Al on N's site in a stack of amorphous HfO2 between TiN(001) electrodes with 5.2 more O per nm², 0.7 Å from the electrode's outer plane at interface 1, at a site bonded to 1 Hf + 5 Ti, 8.6×10¹³ per cm² | PBEsol (remark: one site in one model; the defect moves or rebonds away from this site; includes another atom's leaving its site; includes a wider rearrangement of the stack; not checked against measurements) | formation energy at the electrode's Fermi level (against fcc Al and N2 molecules) -0.05 eV